Simulation summary

With r²SCAN, we obtain for NbAu [P4/mmm] (-1% biaxial strain in the (001) plane) an a of 2.851 Å, a lattice constant c of 4.248 Å, a density of 13.94 g/cm³, a mean nearest-neighbor separation of 2.851 Å, a shortest Nb nearest-neighbour distance of 2.851 Å and a distance from Nb to its farthest first-shell neighbor of 2.929 Å.